Mg3Pd2In2 (R-3m) by r2SCAN => reflectance (450 nm) 58 %, reflectance (550 nm) 61 %, reflectance (633 nm) 56 %, reflectance (650 nm) 56 %
Co2HfAl (Fm-3m) by r2SCAN => reflectance (450 nm) 47 %, reflectance (550 nm) 43 %, reflectance (633 nm) 46 %, reflectance (650 nm) 46 %
YSe2S (Cmcm) by r2SCAN+rVV10 => reflectance (450 nm) 51 %, reflectance (550 nm) 69 %, reflectance (633 nm) 69 %, reflectance (650 nm) 70 %
Ru3PtGa4 (Pmmm) by r2SCAN => reflectance (450 nm) 45 %, reflectance (550 nm) 46 %, reflectance (633 nm) 42 %, reflectance (650 nm) 41 %
CaPd4Si2 (P4_2/mnm) by r2SCAN => reflectance (450 nm) 54 %, reflectance (550 nm) 58 %, reflectance (633 nm) 65 %, reflectance (650 nm) 65 %
lanthanum diselenide (LaSe2) (P4/nmm) by r2SCAN+rVV10 => reflectance (450 nm) 21 %, reflectance (550 nm) 16 %, reflectance (633 nm) 41 %, reflectance (650 nm) 47 %
MgNiRh (Imma) by r2SCAN => reflectance (450 nm) 61 %, reflectance (550 nm) 64 %, reflectance (633 nm) 69 %, reflectance (650 nm) 70 %
Ru2Ir (Pnma) by r2SCAN => reflectance (450 nm) 73 %, reflectance (550 nm) 69 %, reflectance (633 nm) 65 %, reflectance (650 nm) 64 %